RuCrNdSrO6 (No. 4)
functional: r2SCAN
remark: 4f moments left out
net magnetic moment μ: 0.0 μB per atom

magnesium metasilicate post-perovskite (No. 63)
functional: r2SCAN
net magnetic moment μ: 0.0 μB per atom

MoV2Sr3Ge3 (No. 11)
functional: r2SCAN
net magnetic moment μ: 0.0 μB per atom

Ir2NiO5 (No. 8)
functional: r2SCAN+U
remark: the magnetic order is undecided
net magnetic moment μ: 0.0 μB per atom

TiGe5 (P21/m)
functional: r2SCAN
net magnetic moment μ: 0.0 μB per atom

Mg8GeSi3O16 (No. 8)
functional: r2SCAN
net magnetic moment μ: 0.0 μB per atom

scandium(III) sulfide (Sc2S3) (No. 15)
functional: r2SCAN+rVV10
net magnetic moment μ: 0.0 μB per atom

AlGe2N3 (No. 31)
functional: r2SCAN+rVV10
net magnetic moment μ: 0.0 μB per atom

CrFe3As3 (C2/m)
functional: r2SCAN+rVV10
net magnetic moment μ: 1.6 μB per atom

copper orthoborate (Cu3(BO3)2) (No. 12)
functional: r2SCAN+U
net magnetic moment μ: 0.0 μB per atom

RhCoSr2 (No. 160)
functional: r2SCAN
net magnetic moment μ: 0.0 μB per atom

Hf2GeO2 (No. 12)
functional: r2SCAN
net magnetic moment μ: 0.0 μB per atom